Simulation summary

| Compound | Symmetry | Method | Computed largest gap near E_F [eV] | Computed HOMO-LUMO energy gap ΔE_HL [eV] |
|---|---|---|---|---|
| Ba1 N8 Si6 | Imm2 | HSE03 | 4.204 | 4.204 |